DFT results

At the r²SCAN level, tetragonal Ni2BaP2 (space group I4/mmm, #139) (r2SCAN structure) shows a G/A (ballistic) across (001) of 0.373 ×10¹⁵ S/m², a G/A (ballistic) across (100) of 0.827 ×10¹⁵ S/m², a G/A (ballistic) across (110) of 0.824 ×10¹⁵ S/m², a G/A (ballistic) across (101) of 0.806 ×10¹⁵ S/m² and a G/A (ballistic) across (111) of 0.812 ×10¹⁵ S/m².
According to HSE, an adatom of Ru on free-standing monolayer h-BN (remark: such values missed their lab check) has an ε(+/0) − Ev of 1.33 eV, an absolute (+1/0) transition level (vacuum level = 0) of -5.24 eV, an ε(0/-) − Ev of 4.93 eV and an absolute (0/-1) transition level (vacuum level = 0) of -1.64 eV.
According to RPBE, the Σ9 (552)/(-1-12)[1-10] asymmetric tilt grain boundary in bcc Nb (remark: not checked against measurements) has a separation work of 3.30 J m⁻².
At the ωB97M-V//ωB97X-D3(BJ) level, H⁻ production by DEA to gas-phase C2H5Br with CH2BrCH2 as the neutral fragment (parent molecule: bromoethane) (remark: not checked against measurements) shows a thermodynamic energy threshold E_thr at 0 K of 3.45 eV.
According to r²SCAN, a single N-for-O substitution in an amorphous oxide with cation composition In:Ga:Zn = 1:2:1 (charge -1, as a nitride ion, with N bonded to Ga at 1.88 Å, Ga at 1.92 Å, Zn at 2.01 Å, In at 2.18 Å) (remark: a learned potential made the glass) has a highest harmonic vibrational frequency of the defect atoms (host fixed) of 711 cm-1 and a Bader charge q_Bader of that N of -1.60 e.
According to r2SCAN-D4//ωB97X-D3(BJ), the gas-phase ion-pair formation e⁻ + Hf(EtCp)(NMe2)2 → Hf(EtCp)(NMe2)⁺ (rearranged) + NMe2⁻ + e⁻ (remark: not checked against measurements) has a thermodynamic energy threshold E_thr at 0 K of 8.47 eV.
At the unimolecular rate theory on ωB97M-V//PBE0-D3(BJ) level, gaseous SiH2F2 (10 Pa in 100 Pa of N2) (remark: this method missed its lab check on main-group rates) shows a log10 of the total rate of unimolecular breakdown in one step, in s⁻¹, at 100 °C of -36.5, a log10 of the total rate of unimolecular breakdown in one step, in s⁻¹, at 200 °C of -25.9, a log10 of the total rate of unimolecular breakdown in one step, in s⁻¹, at 300 °C of -18.9 and a log10 of the total rate of unimolecular breakdown in one step, in s⁻¹, at 400 °C of -14.1.
At the HSE06 on r2SCAN geometries level, an In atom (bonded to 5 O and 1 H; to 6 O without the defect; 2.07 Å from the defect) at an O vacancy holding two H (charge +2; as one H on metal and a hydroxyl; the missing O was bonded to 3 In and 1 Zn; nearest metals Zn at 1.9 Å, In at 2.1 Å, In at 2.2 Å, In at 2.4 Å and In at 3.6 Å) in a-InGaZnO (In:Ga:Zn = 4:1:1) (remark: such values missed their lab check, which had only other elements; a learned potential made the glass) shows a ¹¹⁵In C_Q of 114 MHz.
At the RPBE//rev-vdW-DF2 level, the dissociation of adsorbed BH3 into adsorbed BH2 and H on Ru(10-11) shows a barrier height from the adsorbed reactant to the transition state of 0.21 eV and an ETS relative to the gas-phase reactant of -2.21 eV.
According to ωB97X-D3(BJ), gaseous Ti(OMe)3⁺ (singlet, cation of: trimethoxotitanium) has a net atomic charge of titanium in the Hirshfeld scheme of 0.98 e and a stockholder (Hirshfeld) charge per MeO ligand of 0.01 e.
According to r²SCAN, an In atom (bonded to 6 O; 3.40 Å from the defect) at an O vacancy holding one H (charge +1; as H on metal; the missing O was bonded to 2 Ga and 1 Zn; nearest metals Ga at 1.8 Å, Ga at 2.0 Å, Zn at 2.7 Å, Zn at 2.9 Å and Zn at 3.2 Å) in amorphous InGaZnO4 (cooled at 3 K/ps) (remark: not checked against measurements; a learned potential made the glass; without the cell's charged background, about 0.2 eV higher per unit of positive charge; with the core hole its sign may differ) has an initial-state In 1s core-level shift (CLS) from the mean In binding energy in the defect-free film of -0.13 eV and a change in the atom's initial-state In 1s binding energy on introducing the defect of 0.03 eV.
At the LC-ωPBE-D3(BJ)/SMD//B3LYP-D4 with no outer waters level, the aqueous conversion of [RuF(OH)5]²⁻ (octahedral, triplet) to [RuF(OH)5]²⁻ (octahedral, singlet) (remark: not checked against measurements; a species may have a lower form) shows a ΔG° at 25 °C of 80.9 kJ mol⁻¹.